formula; case; theory; remark; result
a-Si3N4 with 4.3 NH2/nm² and 4.3 NH/nm²; reaction N-H* + AlMe2(OiPr) → N-AlMe(OiPr)* + CH4 (AlMe2(OiPr) = isopropoxodimethylaluminium), 1.16 nm² slab cell, gas phase at 10 Pa; transition-state theory on HSE06-D3(BJ)//r2SCAN+rVV10; "r2SCAN+rVV10 missed its lab check on sticking probabilities; its edge-sharing tetrahedra may be unusually reactive; one patch of a glass that a learned potential made; the slab has a lower form; with estimated vibrations"; "log10 of the net rate per site in s⁻¹ at 150 °C, ignoring competing reactions -2.8; log10 of the net rate per site in s⁻¹ at 250 °C, ignoring competing reactions 0.2; log10 of the net rate per site in s⁻¹ at 350 °C, ignoring competing reactions 2.0; log10 of the net rate per site in s⁻¹ at 450 °C, ignoring competing reactions 1.6"
the reaction Cu(acac)2* → Cu(acac)* + acac* on Al-terminated θ-CuAl2(001); acac: acetylacetonate; harmonic transition-state theory on optB88-vdW//rev-vdW-DF2; "the same calculation in rev-vdW-DF2 missed its lab check on barriers; the saddle has no imaginary mode on a rigid slab; the surface itself rearranges; it probably has a faster way to split"; log₁₀ of the surface reaction probability per collision from the gas phase at 300 °C 0.0
atomic B adsorbed on W(110); -; rev-vdW-DF2; -; closest B(ads)–W(surf) contact 2.10 angstrom
3C-SiC; Pd_{i} migration, path: the lowest for long-range travel, charge 0; DFT (r2SCAN); "a rival form or path lies close; not checked against measurements"; "migration volume ΔV_m = ∂E_m/∂P 2.9 Å³; strain derivative of the migration barrier for biaxial strain in the (001) plane (tensile positive), minimum over orientations -86 meV/%; rate of change of the diffusion barrier with equibiaxial tensile strain in the (001) plane, highest value over orientations -39 meV/%; lower limit over orientations of the slope of hopping barrier versus tensile strain, uniaxial loading along [110] -169 meV/%; largest (most positive) strain coefficient of the migration energy among orientations, under uniaxial tension along [110] 79 meV/%"